Calculated properties

NiAgZn<sub>2</sub> (P4/mmm) was studied in r²SCAN, where its average volume per atom equals 13.6 A^3/atom.